r2SCAN+rVV10 predicts that SbF4 in No. 14 has a me* (8° from c*) of 0.61 mₑ, an electron m* at 8° relative to the a axis of 2.0 mₑ and a me* along b of 2.4 mₑ.
r²SCAN predicts that BaPdF6 in R-3m has an electron effective mass in the ab plane of 3.5 mₑ and an effective electron mass in the c direction of 2.0 mₑ.
r2SCAN+rVV10 predicts that CdInAlCl6 in P312 has an electron effective mass in the ab plane of 0.61 mₑ and an effective electron mass in the c direction of 0.82 mₑ.
r2SCAN+rVV10 gives PuI4 in P-1 an effective electron mass at 19° to the c direction of 13 mₑ, an electron effective mass along a direction 17° from [110] of 33 mₑ and a CB effective mass me* at 25° from the a* direction of 37 mₑ.
r²SCAN gives PtPdLa2O6 in No. 12 an effective electron mass at 5° to the c direction of 0.74 mₑ, a me* along b of 1.2 mₑ and a CB effective mass me* at 5° from the a* direction of 3.8 mₑ.
r²SCAN predicts that BaSc2Si3O10 in P21/m has an electron m* at 3° relative to the a axis of 10 mₑ, a me* along b of 17 mₑ and a me* (3° from c*) of 48 mₑ.
r2SCAN+U gives VTiCa2O6 in No. 12 an electron effective mass perpendicular to the bc plane of 0.65 mₑ, a me* along b of 1.3 mₑ and an effective electron mass in the c direction of 1.3 mₑ.
r2SCAN+rVV10 gives SnK2Se3 in No. 2 an electron effective mass along a direction 10° from [01−1] of 0.37 mₑ, an electron effective mass along a direction 13° from [1−1−1] of 0.48 mₑ and an electron m* at 15° relative to the a axis of 0.63 mₑ.
r²SCAN gives KAg2GaF6 in P21/c a me* along b of 0.50 mₑ, a CB effective mass me* at 16° from the a* direction of 0.52 mₑ and an effective electron mass at 16° to the c direction of 0.54 mₑ.
r²SCAN gives TlNa5F6 in No. 12 an effective electron mass at 13° to the c direction of 0.69 mₑ, a me* along b of 0.84 mₑ and a CB effective mass me* at 13° from the a* direction of 0.93 mₑ.
r2SCAN+U+rVV10 predicts that MoBrCl3 in P-1 has an electron effective mass along a of 1.6 mₑ and an electron effective mass along a direction 19° from [01−1] of 40 mₑ.
r2SCAN+rVV10 gives Np3LiRb3S8 in No. 166 an electron effective mass in the ab plane of 4.3 mₑ and an effective electron mass in the c direction of 47 mₑ.
r2SCAN+U gives WFeBa2O6 in No. 166 an electron effective mass in the ab plane of 2.6 mₑ and an effective electron mass in the c direction of 23 mₑ.
r2SCAN+rVV10 predicts that RbDySnCl6 in P312 has an electron effective mass in the ab plane of 2.5 mₑ and an effective electron mass in the c direction of 3.0 mₑ.
r2SCAN+rVV10 predicts that CsPuGeS4 in P-1 has an electron effective mass along a direction 8° from [1−10] of 4.8 mₑ and an electron effective mass along a direction 6° from [110] of 37 mₑ.
r²SCAN predicts that TcSrBaO4 in No. 107 has an electron effective mass in the ab plane of 1.4 mₑ and an effective electron mass in the c direction of 1.3 mₑ.